Simulation summary

Q: What does DFT (PBEsol) give for In3GaAl2Sb6 (P-4m2) (-1% equibiaxial strain in (001))?
A: The strain component in the direction normal to (001) is 1.060 %.